Lu2CrTh3O12 (Cmme), temperature: 300 by HSE06 -> BTE-calculated κ_latt in the direction of easiest heat flow at 300 K (DFT-HSE06) 7.67 W/m-K, direction-averaged LTC in the isotopically pure limit at 300 K (phonon BTE at the HSE06 level) 5.85 W/m-K, fractional four-phonon scattering rate Γ4/Γ_tot of heat-carrying phonons at 300 K from the HSE06 Boltzmann transport equation (BTE) 7.8 %, κ-weighted median phonon MFP (HSE06, BTE, 300 K) 15.5 nm, lattice contribution to the a-axis thermal conductivity at 300 K (HSE06 + BTE) 7.24 W/m-K, κph,b (300 K, HSE06 BTE) 7.67 W/m-K
Li5NbO5 (C2/m) by HSE06 -> BTE-calculated κ_latt in the direction of easiest heat flow at 300 K (DFT-HSE06) 5.41 W/m-K